DFT results

Ba2Th3Sn3C in P63/mcm / r²SCAN / magnetic moment 0.00 μB per atom
Ga2AlN3 in Cmc21 / r2SCAN+rVV10 / magnetic moment 0.00 μB per atom
BaNi30N6 in Cmmm / r²SCAN (remark: the magnetic order is undecided) / magnetic moment 0.34 μB per atom
MnAs2O4 in C2 / r2SCAN+U / magnetic moment 0.00 μB per atom
AlTiNbO6 in I4 / GGA-PBEsol / magnetic moment 0.00 μB per atom
LaY2SbN in Cmcm / r²SCAN / magnetic moment 0.00 μB per atom
Sc3HfHgB7 in P-3m1 / r²SCAN / magnetic moment 0.00 μB per atom
potassium zinc pyrophosphate in P42/mnm / r²SCAN / magnetic moment 0.00 μB per atom
LiBC in P63/mmc / r²SCAN / magnetic moment 0.00 μB per atom
HfPd6Sn in P4/mmm / r²SCAN / magnetic moment 0.00 μB per atom
Ni5PtO8 in P4332 / r²SCAN / magnetic moment 0.00 μB per atom
BiMnO5 in C2/c / r2SCAN+rVV10 / magnetic moment 0.00 μB per atom
Li2PbO2 in I4/mmm / r²SCAN / magnetic moment 0.00 μB per atom
Cu2PoO4 in I41/a / r2SCAN+U+rVV10 / magnetic moment 0.00 μB per atom
double perovskite Sr2CdWO6 in P21/c / r2SCAN+rVV10 / magnetic moment 0.00 μB per atom
Tl2TiF6 in C2/m / r²SCAN / magnetic moment 0.00 μB per atom
rock-salt calcium sulfide in Fm-3m / HSE06+D3 / magnetic moment 0.00 μB per atom
Ca3Rh4Ge13 in Pm-3n / r²SCAN / magnetic moment 0.00 μB per atom
Sr14Ni7O27 in Immm / r2SCAN+U / magnetic moment 0.04 μB per atom
Ge5SeS4 in C2/m / HSEsol / magnetic moment 0.00 μB per atom
Eu6Cu22Cd in Fm-3m / r²SCAN / magnetic moment 1.52 μB per atom
ScMgHfNb2Al5 in R-3m / GGA-PBEsol / magnetic moment 0.00 μB per atom
WC-type ZrSe / r²SCAN / magnetic moment 0.00 μB per atom
HfTi2O6 in C2/m / r2SCAN+rVV10 / magnetic moment 0.00 μB per atom